crystal & space group & case & theory & remark & result \\
\hline
trigonal zinc mercury telluride (Zn5HgTe6) & P3m1, trigonal & - & MACE-MPA-0 (machine-learned potential) & - & elastic constant C44 16.66 GPa \\
TiHfCN & Cm & - & rev-vdW-DF2 & - & calculated band gap 0.00 eV \\
tetragonal SnSiTe & P4/nmm, tetragonal & +2.4% biaxial strain in the (001) plane & r2SCAN+rVV10 & - & density of states within about 0.2 eV of the Fermi level 0.382 states/eV per atom; mean in-plane stress, positive in tension 2.936 GPa \\
rhombohedral YInOSe & R3m, rhombohedral & - & MACE-MPA-0 (machine-learned potential) & without LO-TO splitting & highest zone-center phonon frequency 344 cm-1 \\
cubic TiSi2 (titanium disilicide) & Fm-3m, cubic & - & PBE & without LO-TO splitting & highest zone-center phonon frequency 294 cm-1 \\
rhombohedral ZnSnO3 (zinc metastannate) & R32, rhombohedral & -1% biaxial strain in the (0001) plane & PBEsol & - & lattice constant a 5.225 Å; lattice constant c 14.35 Å; density 6.814 g/cm³; mean distance to the nearest neighbour 2.024 Å; shortest distance from Sn to its first shell of neighbours 2.035 Å; longest distance from Sn to its first shell of neighbours 2.137 Å \\
monoclinic CSi3O8 & C2, monoclinic & - & PBE & - & density 2.534 g/cm³; mean distance to the nearest neighbour 1.529 Å; lattice constant a 6.666 Å; lattice constant b 6.660 Å; lattice constant c 6.622 Å; β of the conventional cell 90.30 ° \\
cubic FeSi (iron monosilicide) & F-43m, cubic & - & PBE & - & density of states within about 0.2 eV of the Fermi level 1.511 states/eV per atom; mean Fermi velocity 2.020 10⁵ m/s; spin polarisation near the Fermi level -70.39 %; largest spin moment on one atom 1.115 μB \\
orthorhombic Sn6SSe5 & Amm2, orthorhombic & - & LDA & doubtful: it includes the strain energy of another functional's geometry & formation energy -0.38 eV/atom \\
BiSbSeTe2 & - & 2D sheet & PW91 & - & mean in-plane Young's modulus of the sheet 55.10 N/m \\
Zn2HfSnN4 & Pc & at 4 GPa & PBE & - & volume 13.5 Å³/atom \\
hexagonal hafnium vanadium nitride (HfVN2) & P-6, hexagonal & - & r2SCAN & - & density 9.794 g/cm³; mean distance to the nearest neighbour 2.040 Å; lattice constant a 5.140 Å; lattice constant c 5.723 Å; mean distance from the V site to its first shell of neighbours 2.056 Å \\
trigonal AlWCAs & P3m1, trigonal & - & WC & doubtful: it includes the strain energy of another functional's geometry & formation energy 0.34 eV/atom \\
tetragonal ordered Ge0.5Sn2.5N4 & I-4, tetragonal & - & LDA & without LO-TO splitting & highest zone-center phonon frequency 758 cm-1 \\
antiperovskite Mn3GaC & - & - & r2SCAN & doubtful: it includes the strain energy of another functional's geometry & formation energy -0.10 eV/atom \\
monoclinic ordered Ta1.5Nb0.5O5 & Pm, monoclinic & +3.6% biaxial strain in the (001) plane & PBE0@PBE & - & calculated band gap 5.28 eV \\
ScInN2 & C2/m & +3% biaxial strain in the (001) plane & PBEsol & doubtful & energy relative to the unstrained cell 20.32 meV/atom \\
cubic LiMgIn2 intermetallic & F-43m, cubic & - & PET-MAD-S 1.6 (machine-learned potential) & - & formation energy -0.15 eV/atom \\
PdRu & P4/mmm & - & PBEsol & - & bulk modulus 272 GPa \\
Sn2Ge2SeSTe2 & Pm & -3% biaxial strain in the (001) plane & rev-vdW-DF2 & - & volume 26.4 Å³/atom \\
orthorhombic Ru5CoSi2Ge & Amm2, orthorhombic & - & PBE & - & density of states within about 0.2 eV of the Fermi level 0.787 states/eV per atom; spin polarisation near the Fermi level 16.39 %; largest spin moment on one atom 0.935 μB \\
Bi2SSeTe & - & 2D sheet, +1.5% biaxial strain in its plane & PET-OMat-S (machine-learned potential) & - & energy relative to the unstrained cell 2.891 meV/atom; mean in-plane stress, positive in tension 0.969 N/m \\
tetragonal TiVNbCo9 intermetallic & P4mm, tetragonal & - & MACE-MPA-0 (machine-learned potential) & - & formation energy -0.20 eV/atom \\
rhombohedral ordered Si0.5Ge0.25Sn0.25 & R3m, rhombohedral & - & PW91 & - & volume 25.2 Å³/atom \\